Simulation summary

Compound & Space group & Theory & Magnetic moment [Bohr magnetons per atom] \\
\hline
LaAg$_{3}$SnO$_{5}$ & C2/m, No. 12 & r2SCAN+rVV10 & 0.00 \\
Y$_{9}$C & C222$_{1}$, No. 20 & DFT (r2SCAN) & 0.65 \\